Computed values

compound  method  antiphase boundary energy on the slip plane [mJ/m²]  γ_APB (cross-slip plane) [mJ/m²]  relative lattice constant change Δa/a due to the solute [%]  energy of site exchange [eV]
Al3Li alloyed with 3% Ru occupying Al sites  GGA-PBE  67  69  -0.723  -0.42
Al3Li alloyed with 3% Ir occupying Al sites  GGA-PBE  83  93  -0.745  0.20